DFT (PBEsol) predicts that a (001) film of RuIr3Co (about 10 Å thick (on the ordered crystal's own axes)) has a lattice constant a of 2.694 Å, a lattice constant b of 9.737 Å, a mean distance to the nearest neighbour of 2.569 Å and a height between the outermost atoms of 8.159 Å.

r2SCAN meta-GGA predicts that ZrCoCu₂ (Fmmm, #69) has a lattice constant a of 5.089 Å, a lattice constant b of 5.093 Å, a lattice constant c of 8.298 Å, a density of 8.563 g/cm³, a mean distance to the nearest neighbour of 2.544 Å and a mean distance from Zr to its 12 nearest neighbours of 2.679 Å.

r2SCAN meta-GGA predicts that Ga_Si in clinopyroxene CaMnSi₂O₆ (1 out of 8) (remark: not the ground state) has a lattice constant a of 9.927 Å, a lattice constant b of 9.030 Å, a lattice constant c of 5.322 Å, a mean distance from the doped site to its 4 nearest neighbours of 1.838 Å and a change in volume per atom of -0.504 %.

r2SCAN meta-GGA predicts that Cd substituting for Mg in MgY3O (R-3m) (1 in 7) has a lattice constant a of 6.827 Å, a lattice constant c of 8.359 Å, a mean distance from the doped site to its 12 nearest neighbours of 3.400 Å and a change in volume per atom of -0.505 %.